Simulation summary

MgAgF4 (magnesium silver fluoride) (P2_1/c, #14); HSE12; calculated E_gap 0.00 eV
Cs3K2RbS6 (Imm2); DFT (PBEsol); calculated E_gap 1.75 eV